Simulation summary

| compound | symmetry | system | functional | remark | result | observed |
|---|---|---|---|---|---|---|
| ordered Ta$_{0.5}$Nb$_{0.5}$S$_2$ | P$\bar{3}$m1, No. 164 | superlattice with a 4 + 4 repeat | r²SCAN+D3(BJ) | - | theoretical band-gap energy 0.00 eV | - |
| rutile niobium dioxide | P4$_2$/mnm, No. 136 | - | RPA@r²SCAN | - | formation energy per atom -2.62 eV atom⁻¹ | formation enthalpy -797 kJ/mol (rutile type) |
| Mn2FeIr2CoAlGa | P-4m2 | 2 + 2 superlattice | r²SCAN | doubtful: the cell's symmetry or starting geometry may have kept it from a lower structure | formation energy per atom -0.42 eV atom⁻¹ | - |
| LaScAl$_2$O$_6$ | P4/mmm, No. 123 | superlattice with a 2 + 2 repeat | LDA | - | hole effective mass m$_h$* harmonically averaged over directions 1.806 m_0 | - |
| CsKCAs2 | Cm | 3 + 3 superlattice | r²SCAN | - | theoretical band-gap energy 1.56 eV | - |
| Zr2Ti2Ag | Cmmm | 1 + 1 superlattice | HSE06 | - | formation energy per atom 0.05 eV atom⁻¹ | - |
| InCrFCl2 | P4/mmm | - | vdW-DF2 | - | magnetic moment 0.80 μB per atom | - |
| CaGeN | P4/nmm | - | vdW-DF3-opt1 | - | near-Fermi-level density of states (DOS, window half-width ≈ 0.4 eV) 0.168 states/eV per atom | - |
| Pb$_5$SnSe$_6$ | P4/mmm, No. 123 | - | PET-MAD-S 1.6 (machine-learned potential) | - | formation energy per atom -0.64 eV atom⁻¹ | - |
| Sc$_2$TaNbN$_4$ | R3m, No. 160 | superlattice with a 1 + 1 repeat | PET-MAD-S 1.6 (machine-learned potential) | - | V/N 10.9 Å³/atom | - |
| Ba$_2$FeRuO$_6$ | Fm$\bar{3}$m, No. 225 | - | PBEsol+U | - | magnetic moment 0.72 μB per atom | - |
| WBC | P2/c, No. 13 | superlattice with a 2 + 2 repeat | r²SCAN | - | mean bond length at the B site for 3-fold coordination 1.745 Å; mean bond length at the C site for 3-fold coordination 1.656 Å | - |
| NaAgCdSeS | P3m1 | 1 + 1 superlattice | r²SCAN-L | - | formation energy per atom -0.70 eV atom⁻¹ | - |
| MoPt | Pmma | - | TM | doubtful: it includes the strain energy of another functional's geometry | formation energy per atom -0.33 eV atom⁻¹ | - |
| Ti3InN | Pm-3m | - | r²SCAN | - | V/N 14.7 Å³/atom | - |
| TaNbCo$_3$Ru | P2/m, No. 10 | superlattice with a 1 + 1 repeat | PBEsol | - | mean bond length at the Ta site for 16-fold coordination 2.838 Å; mean bond length at the Nb site for 16-fold coordination 2.841 Å | - |